Crystal	Symmetry	Method	Remark	Result	observed
Zn2VN3	Cmc21	the RPA on formation and cohesion (on PBEsol's orbitals)	-	formation energy in the random phase approximation -0.39 eV per atom; atomisation energy per atom within the random phase approximation (RPA) 3.99 eV per atom	-
GaLi7Si	P3m1, No. 156	the RPA on formation and cohesion (on PBEsol's orbitals)	-	formation energy in the random phase approximation -0.21 eV per atom; atomisation energy per atom within the random phase approximation (RPA) 2.13 eV per atom	-
N5Ti4	I4/m, No. 87	the RPA on formation and cohesion (on PBEsol's orbitals)	from hcp Ti	formation energy in the random phase approximation -1.49 eV per atom	-
CoLi5Ni2Si4	P-3m1, No. 164	the RPA on formation and cohesion (on PBEsol's orbitals)	from ferromagnetic hcp Co	formation energy in the random phase approximation -0.35 eV per atom	-
CaF6LiSc	P-31c, No. 163	the RPA on formation and cohesion (on PBEsol's orbitals)	-	formation energy in the random phase approximation -3.88 eV per atom; atomisation energy per atom within the random phase approximation (RPA) 5.01 eV per atom	-
rhombohedral LaAlO3	R-3c	the RPA on formation and cohesion (on PBEsol's orbitals)	-	formation energy in the random phase approximation -3.57 eV per atom	formation enthalpy -3588 kJ/mol for La2Al2O6 (298 K)
fergusonite LaNbO4	C2/c	the RPA on formation and cohesion (on PBEsol's orbitals)	-	formation energy in the random phase approximation -3.27 eV per atom	-
PtSnSr	Pnma, No. 62	the RPA on formation and cohesion (on PBEsol's orbitals)	from white Sn	formation energy in the random phase approximation -0.90 eV per atom	-
LaPtSb	P63mc, No. 186	the RPA on formation and cohesion (on PBEsol's orbitals)	-	formation energy in the random phase approximation -1.25 eV per atom	-
InLi4	R-3m, No. 166	the RPA on formation and cohesion (on PBEsol's orbitals)	from fcc In	formation energy in the random phase approximation -0.21 eV per atom	-
Be5Pt	P63mc, No. 186	the RPA on formation and cohesion (on PBEsol's orbitals)	-	formation energy in the random phase approximation -0.47 eV per atom	-
LiSbSr	Pnma, No. 62	the RPA on formation and cohesion (on PBEsol's orbitals)	-	formation energy in the random phase approximation -1.09 eV per atom; atomisation energy per atom within the random phase approximation (RPA) 2.98 eV per atom	-
MgN3SrV	P21, No. 4	the RPA on formation and cohesion (on PBEsol's orbitals)	-	formation energy in the random phase approximation -1.02 eV per atom; atomisation energy per atom within the random phase approximation (RPA) 4.75 eV per atom	-
3R-zirconium(II) chloride	-	the RPA on formation and cohesion (on PBEsol's orbitals)	from hcp Zr	formation energy in the random phase approximation -1.84 eV per atom	ZrCl2 (phase not stated): formation enthalpy -502 kJ/mol (298.15 K)
LaNiPt4	P-6m2, No. 187	the RPA on formation and cohesion (on PBEsol's orbitals)	-	formation energy in the random phase approximation -0.69 eV per atom	-
Ti3N4 (trititanium tetranitride)	C2/m, No. 12	the RPA on formation and cohesion (on PBEsol's orbitals)	from hcp Ti	formation energy in the random phase approximation -1.39 eV per atom	-
Pd6Sn2B	Fm-3m	the RPA on formation and cohesion (on PBEsol's orbitals)	from white Sn	formation energy in the random phase approximation -0.49 eV per atom	-
TeO3	R-3c	the RPA on formation and cohesion (on PBEsol's orbitals)	-	formation energy in the random phase approximation -0.91 eV per atom; atomisation energy per atom within the random phase approximation (RPA) 3.25 eV per atom	formation enthalpy -352 kJ/mol
ScAlCO	P63mc	the RPA on formation and cohesion (on PBEsol's orbitals)	-	formation energy in the random phase approximation -1.94 eV per atom; atomisation energy per atom within the random phase approximation (RPA) 5.99 eV per atom	-
YZn2Ga2	I4/mmm	the RPA on formation and cohesion (on PBEsol's orbitals)	-	formation energy in the random phase approximation -0.51 eV per atom; atomisation energy per atom within the random phase approximation (RPA) 2.80 eV per atom	-
Sr2ZnAs2	Ibam	the RPA on formation and cohesion (on PBEsol's orbitals)	from grey As	formation energy in the random phase approximation -1.08 eV per atom	-
Al2Ba3Sn2	Immm, No. 71	the RPA on formation and cohesion (on PBEsol's orbitals)	from white Sn	formation energy in the random phase approximation -0.63 eV per atom	-
CaMg2N2 (calcium magnesium nitride)	P-3m1, No. 164	the RPA on formation and cohesion (on PBE's orbitals)	-	formation energy in the random phase approximation -0.93 eV per atom; atomisation energy per atom within the random phase approximation (RPA) 3.70 eV per atom	-
AlNi2	P-3m1, No. 164	the RPA on formation and cohesion (on PBEsol's orbitals)	-	formation energy in the random phase approximation -0.42 eV per atom	-
half-Heusler PtSbSc	F-43m, No. 216	the RPA on formation and cohesion (on PBEsol's orbitals)	-	formation energy in the random phase approximation -1.25 eV per atom	-
WC-type vanadium(III) nitride	-	the RPA on formation and cohesion (on PBE's orbitals)	-	formation energy in the random phase approximation -1.16 eV per atom; atomisation energy per atom within the random phase approximation (RPA) 6.12 eV per atom	VN (NaCl type, Fm-3m): cohesive energy 6.34 eV per atom; VN (cubic, Fm-3m): formation enthalpy -217.1 kJ/mol (298 K)
Nb6S8Tl	P-6, No. 174	the RPA on formation and cohesion (on PBEsol's orbitals)	-	formation energy in the random phase approximation -1.20 eV per atom	-
BeGeN2	Pna21, No. 33	the RPA on formation and cohesion (on PBEsol's orbitals)	-	formation energy in the random phase approximation -0.72 eV per atom; atomisation energy per atom within the random phase approximation (RPA) 4.84 eV per atom	-
high-temperature lanthanum orthoborate	-	the RPA on formation and cohesion (on PBEsol's orbitals)	-	formation energy in the random phase approximation -3.26 eV per atom	-
LiPt2	Fd-3m, No. 227	the RPA on formation and cohesion (on PBEsol's orbitals)	-	formation energy in the random phase approximation -0.34 eV per atom	-
θ-dinickel silicide	P63/mmc, No. 194	the RPA on formation and cohesion (on PBEsol's orbitals)	-	formation energy in the random phase approximation -0.40 eV per atom	Ni2Si (anti-PbCl2 type, low-temperature form, Pnma): formation enthalpy -132 kJ/mol (298 K)
PtZr2	I4/mcm, No. 140	the RPA on formation and cohesion (on PBEsol's orbitals)	from hcp Zr	formation energy in the random phase approximation -0.78 eV per atom	-